{"formula": "a single Mo adatom on one layer of pseudomorphic Rh on Ru(0001)", "xc": "r²SCAN+rVV10", "remark": "the added element's arrangement is assumed", "shortest interatomic distance to Rh at the top of the lowest hopping barrier [Å]": 2.23, "transition-state height above the clean surface's topmost atom, for the lowest-barrier hop [Å]": 1.69, "Bader charge at the saddle point of the lowest-barrier hop [e]": 0.70, "absolute Hirshfeld spin moment of the adatom at the saddle point of the easiest hop [Bohr magnetons]": 0.00}
{"formula": "unsupported (111) nanosheet comprising 2 cationic layers of orthorhombic Pca21-Hf₀.₅Zr₀.₅O₂", "case": "P ∥ c, alternating Hf/Zr planes, 1 × (OH⁻ on the P+ face, H⁺ on the P− face) adsorbed per 45 Å²", "xc": "HSE06 on r²SCAN+rVV10 geometries", "remark": "this method missed its lab check; sensitive to the arrangement of H; the k-mesh can miss a band edge", "ionisation energy I from bulk E_v at the surface with positive bound charge [eV]": 7.70, "ionisation energy from the bulk band edge (polarisation's negative face) [eV]": 7.28}
{"formula": "bare TiN(100)", "case": "reaction MoCl5 → MoCl5* (between the inhibitors) at a full inhibitor layer of methanethiol (bound by MeSH → CH3S* + ½ H2; 6.2 per nm²), 1.78 nm² cell, gas at 10 Pa", "xc": "transition-state theory on optB88-vdW//r²SCAN+rVV10", "remark": "not checked against measurements; from a constrained structure, not a true saddle; its electronic state is in doubt; the adsorbed precursor is ionized, so this holds only at about one per cell; the top may be a constrained point on the way into the layer; with estimated vibrations", "log10 of the rate constant from the adsorbed state in s⁻¹ at 400 °C": 9.4}
{"formula": "decomposition AlBrCl* → AlBr* + Cl* over Al-terminated γ-TiAl(110)", "xc": "harmonic transition-state theory on r²SCAN+rVV10//rev-vdW-DF2", "remark": "the same calculation in rev-vdW-DF2 missed its lab check on barriers; the slab's lower magnetic state isn't used", "log₁₀ of the forward rate constant k_f (s⁻¹) at 200 °C": 8.5, "log₁₀ of the forward rate constant k_f (s⁻¹) at 300 °C": 9.2, "log₁₀ of the forward rate constant k_f (s⁻¹) at 400 °C": 9.7, "log₁₀(k_−1/s⁻¹), reverse step, per site with θ = 1 for each reacting adsorbate, T = 300 °C": 11.6}
{"formula": "polar orthorhombic (Pca21) ZrO₂ with Sc on 6.25% of the cation sites and compensating vacancies on 1.56% of the O sites", "case": "(001)-oriented film at +2% epitaxial strain, biaxial, one Zr₃₀Sc₂O₆₃ special quasirandom structure, uniform switching in which polar layers become spacers and vice versa", "xc": "PBEsol", "remark": "not checked against measurements", "energy of the switched state referenced to the as-built state, dopants staying on the same sites [meV per formula unit]": 7.7, "P_sp (half the switching charge along c) [μC cm⁻²]": 42.7}
{"formula": "a single Mo adatom on Ta(110) under 1.5% of biaxial compression", "xc": "transition-state theory on PBEsol with r²SCAN+rVV10's prefactor", "remark": "not checked against measurements", "k_hop per path along the easiest direction (T = 25 °C) [s⁻¹]": 540, "k_hop per path along the easiest direction (T = 100 °C) [s⁻¹]": 48000, "k_hop per path along the easiest direction (T = 250 °C) [s⁻¹]": 8.2e+06, "k_hop per path along the easiest direction (T = 400 °C) [s⁻¹]": 1.4e+08}
{"formula": "reaction MoO(OH)* → MoO* + OH* on Mo/Si-terminated tetragonal MoSi2(110)", "xc": "optB88-vdW//rev-vdW-DF2", "remark": "this method puts whole depositions too far uphill", "reaction energy E_rxn, non-interacting separate adsorbates [eV]": 1.20}
{"formula": "AlMe2Cl adsorbed on fluorinated bixbyite Y2O3(111), with 9.3 F per nm²", "case": "intact molecule, surface coverage 0.52 nm^-2", "xc": "r²SCAN+rVV10", "remark": "one of several forms of this termination", "adsorption-induced deformation energy of the surface [eV]": 0.49, "adsorbate contribution to the deformation energy [eV]": 0.65, "interaction energy of adsorbate and substrate frozen in their adsorbed geometries [eV]": -3.80, "nonlocal correlation contribution to the adsorption energy (dispersion) [eV]": -0.36}